r²SCAN predicts that Y,Sc-codoped t-ZrO₂ (P42/nmc) with 3.12% Y and 3.12% Sc on the cation sublattice and 1.56% of O sites vacant for charge compensation (zero stress, one Zr₃₀YScO₆₃ special quasirandom structure (SQS)) (remark: not checked against measurements) has a smallest pseudocubic lattice constant of 5.100 angstrom, a second-longest pseudocubic lattice parameter of 5.101 angstrom and a largest pseudocubic lattice parameter of 5.209 angstrom.
r2SCAN+rVV10 predicts that the reaction [C2H5O]* + HfI4 → I* + [C2H5O]HfI3 at a full inhibitor layer of ethanol (bound by EtOH + OH* → C2H5O* + H2O; 5.9 per nm²) on a-HfO₂ with an OH site density of 6.7 sites/nm² (1.19 nm² periodic slab model) (remark: not checked against measurements; in the adsorbed product the ligand only bridges to the surface; one patch of a glass that a learned potential made) has a ΔE, separated reactants → adsorbed products of -0.54 eV.